DFT results

[r2SCAN+rVV10] methylated amorphous SiO2 with 2.8 Si-CH3/nm² and 1.4 OH/nm² (model of SiOCH), reaction C-H* + RuO4 → C-(RuO4·H)* at a full inhibitor layer of butylphosphonic acid (bound by BuPO3H2 + OH* → PC4H10O3* + H2O; 0.7 per nm²), 1.45 nm² supercell (remark: one patch of a glass that a learned potential made; the slab may have a lower form): Bader partial charge on the reacting C atom in the transition-state structure = -0.86 e, Bader partial charge on the reacting H atom in the transition-state structure = 0.42 e
[r2SCAN+rVV10] H-terminated 4H-SiC(000-1) (one H per surface C atom), etch step (*Si)3CH + H2O(g) → (*Si)3C(OH) + H2(g) (H2O replacing H), 0.98 nm² surface cell (remark: on the hexagonally stacked one of this polytype's two terraces; charges from the smooth valence density): q_Bader(reacting C) at the TS = -1.85 e, q_Bader(reacting O) at the TS = -1.17 e